At the DFT-PBEsol level, Fe₃SnC (Pm3̄m) (remark: the magnetic order is undecided) shows a largest atomic magnetic moment of 0.48 μ_B, a Js of 0.00 T, an absolute DOS spin polarization at EF of 0.00 % and an energetic preference for ferromagnetism over the lowest-lying alternative ordering of -1 meV per magnetic atom. According to DFT-r2SCAN, Sc₃NiSi₃ (C2/m) has an average volume per atom of 16.7 Å³ per atom. According to the relaxation of a second structure type (r2SCAN), NaInSe2 (R-3m) has a DFT band gap change on transformation to the chalcopyrite structure of 0.47 eV and a volume change on transformation to the chalcopyrite structure of 26.2 %. At the DFT-r2SCAN level, the Pd₅InSi (0 0 1) surface (P4/mmm) shows a surface energy σ of 1.38 J/m². According to r2SCAN+rVV10, the (0 1 0) facet of suolunite (Ca₂Si₂O₅(OH)₂·H₂O) (Fdd2) has a surface energy σ of 0.99 J/m². According to DFT-r2SCAN, cubic double perovskite Ba₂YRuO₆ has a ΔHf of -2.75 eV/atom. At the DFT-HSE06 level, NaBaBO₃ (C2/m) shows a calculated Eg of 5.53 eV. According to DFT-r2SCAN, KNaSO₄ (P3m1) has a net magnetization of 0.00 μ_B/atom.